compound, space group, method, enthalpy of formation [eV atom⁻¹]
monoclinic PbCu(OH)₄, "Pc, no. 7", r2SCAN+rVV10, -1.01